Calculations on ScZr3Rh12 (space group P4/mmm) with r2SCAN yield an electronic DOS at the Fermi energy of 0.87 per eV per atom.